The reaction Si-H* + SiH3(NSi2H6) → Si-SiH3* + disilazane on Si(100) (2×1) reconstructed surface with every dimer atom capped by one H (1.18 nm² cell) was studied in ωB97M-V//r²SCAN+rVV10 (remark: r2SCAN+rVV10 missed its lab check on barriers), where its E_a from the adsorbed state equals 1.82 eV and its transition-state energy relative to the separated reactants equals 1.24 eV.
The reaction C (second layer) + Si (top layer) → C (top layer) + Si (second layer) (direct exchange between the top two layers; the two bonded atoms swap places directly, with no adatom or vacancy to help) on H-covered Si(001)-2×1, strained by −3.0% in its plane (2.22 nm² cell) was studied in r²SCAN+rVV10 (remark: not checked against measurements), where its ΔE‡ equals 3.26 eV and its reverse barrier equals 3.45 eV.
The reaction EtOH → C2H5O* + H* (by C-H scission, with the H going to the surface's N; EtOH = ethanol) on clean TiN (100) facet (1.16 nm² cell) was studied in optB88-vdW//r²SCAN+rVV10 (remark: r2SCAN+rVV10 missed its lab check on barriers), where its E_a from the adsorbed state equals 1.32 eV and its transition-state energy relative to the separated reactants equals 0.45 eV.
The reaction Si-N + NH3 → Si-NH2 + H-N of one molecule with one Si-N bond in Hf2Si2O5N2 with an amorphous structure (mean over 3 typical bonds) was studied in PBE0-D3(BJ) on r²SCAN+rVV10 geometries (remark: barely checked against measurements; a learned potential made the glass; probably about 0.2 eV too low, to judge by coupled cluster on molecules; the search is unsure in glasses with a metal; at some sites the attacked bond doesn't fully break; at some sites a higher saddle may lie on the way; at some sites it includes the molecule's move from another atom, where it may react more easily), where its activation energy relative to the molecule's lowest-energy state next to the bond equals 3.13 eV.
The etch step (*O)2Si(OH)2 + H2O(g) + H2O(g) → (*O)Si(OH)3 + *OH + H2O(g) (H2O breaking the Si-O back bond, with a second H2O as the proton's relay; once the site has reacted with 1 H2O) on hydroxylated (101) surface of α-cristobalite SiO2 with 4.9 single silanol groups nm⁻² (1.63 nm² cell) was studied in rev-vdW-DF2//r²SCAN+rVV10 (remark: r2SCAN+rVV10 missed its lab check on barriers; a higher saddle may lie on the way), where its intrinsic activation energy (relative to the adsorbed reactant) equals 1.26 eV, its transition-state energy relative to the separated reactants equals -0.10 eV and its reverse barrier from the adsorbed products equals 0.68 eV.
The etch step *Ti + *OH + HCl(g) → *Ti-Cl + H2O(g) (HCl turning OH into H2O; once the site has reacted with 1 HCl) on bare TiO2 anatase (101) (1.16 nm² cell) was studied in rev-vdW-DF2//r²SCAN+rVV10 (remark: not checked against measurements; the barrier may be largely the molecule's release from another site), where its intrinsic activation energy (relative to the adsorbed reactant) equals 0.53 eV, its transition-state energy relative to the separated reactants equals -0.10 eV, its reverse barrier from the adsorbed products equals 0.47 eV and its overall energy barrier, desorption included (largest energy rise from any state to any later state) equals 0.67 eV.
The reaction In(CH3)3(g) + H* → In(CH3)2* + CH4(g) (exchange with a surface group; the molecule's C atom bonds to the surface group's H atom, and the rest of the molecule stays on the surface) at a surface N adatom on AlN(0001)-(2×2):H with N adatoms (1.00 nm² cell) was studied in RPBE//r²SCAN+rVV10 (remark: not checked against measurements; a higher saddle may lie on the way), where its activation barrier from the adsorbed state equals 1.47 eV, its transition-state energy relative to the separated reactants equals 1.41 eV and its reverse barrier from the adsorbed products equals 1.71 eV.
Within HSE06-D3(BJ)//r²SCAN+rVV10 with a ωB97M-V cluster correction, the reaction SiHCl3(g) → SiHCl2* + Cl* (dissociative adsorption) at the two atoms of one dimer (bare Ge and bare Ge) on H-terminated Si0.5Ge0.5(001)-(2×1) apart from the reaction site, pseudomorphically strained to Si (−2.0%) (2.36 nm² cell) (remark: r2SCAN+rVV10 missed its lab check on barriers; one random arrangement of the alloy) is found to have an activation barrier from the adsorbed state of 0.59 eV, a transition-state energy relative to the separated reactants of 0.00 eV, a reverse barrier of 1.75 eV and an effective energy barrier (largest climb from any state to any later state on the path) of 0.59 eV.
The reaction Hthd → thd* + H* (by O-H scission; Hthd = 2,2,6,6-tetramethyl-3,5-heptanedione (enol)) on clean (110) facet of W (1.48 nm² cell) was studied in r²SCAN+rVV10 (remark: this method missed its lab check on barriers), where its E_a from the adsorbed state equals 0.95 eV and its transition-state energy relative to the separated reactants equals -2.19 eV.
The reaction SiH2* → SiH* + H* (decomposition of an adsorbed fragment; the group's H moves to a surface Si atom that is two bonds from its site) bridging the two atoms of one dimer (Si and Si) on otherwise clean Si(001)-2×1, with one P atom just under the site (2.36 nm² cell) was studied in HSE06-D3(BJ)//r²SCAN+rVV10 (remark: r2SCAN+rVV10 missed its lab check on barriers), where its ΔE‡ equals 0.82 eV and its reverse barrier equals 0.87 eV.
Within RPBE//r²SCAN+rVV10, the reaction O-H* + O-Sn(NMe2)3* → (O)2Sn(NMe2)2* + HNMe2 (later ligand exchange; following O-H* + Sn(NMe2)4 → O-Sn(NMe2)3* + HNMe2; the grafted Sn is bonded to one O of the surface) on hydroxylated bixbyite In2O3(111), with 3.4 bridging OH per nm² (1.78 nm² cell) (remark: r2SCAN+rVV10 missed its lab check on barriers; a higher saddle may lie on the way; the saddle covers only a later part of the step) is found to have a ΔE‡ of 0.59 eV and a reverse barrier from the adsorbed products of -0.04 eV.
The reaction Si2Cl6 → SiCl3* + SiCl3* (dissociative adsorption; SiCl3 = trichlorosilyl) on bare β-Si3N4(0001) (1.50 nm² cell) was studied in HSE06-D3(BJ)//r²SCAN+rVV10 (remark: r2SCAN+rVV10 missed its lab check on barriers), where its E_a (from the adsorbed state) equals 1.96 eV and its transition-state energy relative to the separated reactants equals -2.10 eV.
Within rev-vdW-DF2//r²SCAN+rVV10, the reaction Hf(MeCp)2Me2 → Hf(MeCp)2Me* + Me* (Hf(MeCp)2Me2 = dimethylbis(methylcyclopentadienyl)hafnium) on clean (111) facet of Pt (1.07 nm² cell) (remark: r2SCAN+rVV10 missed its lab check on barriers; a lower, reacted state exists; its electronic state is in doubt) is found to have an E_a from the adsorbed state of 0.33 eV.
The reaction EtOH → C2H5O* + H* (by C-H scission; EtOH = ethanol) on clean (111) facet of Cu (0.88 nm² cell) was studied in r²SCAN+rVV10 (remark: this method missed its lab check on barriers), where its E_a from the adsorbed state equals 1.34 eV and its transition-state energy relative to the separated reactants equals 0.69 eV.
Within r²SCAN on r²SCAN+rVV10 geometries, the reaction In-O + H2O → In-OH + H-O of one molecule with one In-O bond in InGaZnO4 with an amorphous structure (at one 2.12 Å bond picked for a low transition state, with the attacked In bonded to 6 O, and the leaving O to 1 Zn and 2 In at angles of 116° and 138° to the bond) (remark: barely checked against measurements; a learned potential made the glass; other bonds change too; probably about 0.2 eV too low, to judge by coupled cluster on molecules; the search is unsure in glasses with a metal; includes the molecule's move from another atom, where it may react more easily; the attacked bond doesn't fully break) is found to have an activation energy relative to the molecule's lowest-energy state next to the bond of 0.11 eV.
Within optB88-vdW//r²SCAN+rVV10, the reaction C4H11O3Si* + H* → C4H10 + H2O3Si* at a full inhibitor layer of butyltrihydroxysilane (bound by Si(nBu)(OH)3 + OH* → SiC4H11O3* + H2O; 3.6 per nm²) on amorphous Al2O3 with 7.2 OH/nm² (1.11 nm² cell) (remark: r2SCAN+rVV10 missed its lab check on layers' densities and losses; a higher saddle may lie on the way; one patch of a glass that a learned potential made; the slab has a lower form) is found to have an energy barrier to reaction of 1.97 eV.